First-principles data

We ran r²SCAN+U on ZnMnMo4O8 (space group F-43m, No. 216) and found that its magnetization M is 0.0 Bohr magnetons per atom.
We ran r²SCAN+rVV10 on ThRh2As (space group Cmcm, No. 63) and found that its formation energy per atom is -1.0 eV/atom.
We ran r²SCAN on Zr5Ge3Te (space group Pc, No. 7) (nonmagnetic calculation) and found that its calculated E_gap is 0.0 eV.
When a (111)-oriented surface of Sr6ZrO8 (space group Fm-3m, No. 225) is calculated with r²SCAN (remark: on (111), C next to Sr, H to O), the DFT-r2SCAN energy of side-by-side CH4 dissociation products is -0.30 eV.
We ran r²SCAN+rVV10 on interstitial Ag in MgHgGeTe4 (space group I-4) (remark: in a cell of 14 atoms) and found that its relaxation volume Ω_rel of an interstitial silver atom is 34.4 Å³.
When the (121) surface of Na2ZrSnTe4 (space group P2/c) is calculated with r²SCAN+rVV10, the surface energy per unit area is 0.3 J m-2.
We ran r²SCAN on Ti2Si3Se (space group Cmcm, No. 63) and found that its mass per unit volume is 4.70 g/cc, its energy relative to the most stable decomposition products is 4 meV atom⁻¹, its cohesive energy of the solid is 5.06 eV/atom and its density of states at the Fermi level is 0.20 per eV per atom.
When the (111) surface of RbTcO4 (space group Pbcn) is calculated with r²SCAN+rVV10, the surface energy per unit area is 0.2 J m-2.
We ran r²SCAN on La3Ti2N6 (space group I4/mmm, No. 139) and found that its formation energy per atom is -1.6 eV/atom.
We ran the study of a defect (r²SCAN, against HSE06's band edges) on an oxygen vacancy in Y2Zr5O13 (space group P1, No. 1) and found that its O vacancy formation energy under O-poor conditions with the Fermi level at mid-gap is -3.51 eV.
We ran r²SCAN on RbAgZrSeS2 (space group Pnma) and found that its cell volume per atom is 26 Å^3/atom.
When La3Ni8P8 (space group P4/mmm) is calculated with r²SCAN, the calculated E_gap is 0.0 eV.
We ran r²SCAN on BaMgSi (space group P4/nmm, No. 129) and found that its bulk elastic modulus is 36 GPa.
When Na4Zr3O8 (space group P4132, No. 213) is calculated with r²SCAN, the self-trapping energy E_ST for electrons is 0.73 eV, the separation between the self-trapped electron level and the bottom of the conduction band is 2.00 eV and the Zr-site electron polaron level below the conduction band edge is 2.00 eV.
We ran r²SCAN on TlSbS2 (space group R-3, No. 148) and found that its magnetization M is 0.0 Bohr magnetons per atom.
We ran r²SCAN+rVV10 on NaTbMgZr2B5 (space group R-3m, No. 166) and found that its mass per unit volume is 5.03 g/cc, its energy relative to the most stable decomposition products is 41 meV atom⁻¹ and its density of states at the Fermi level is 0.26 per eV per atom.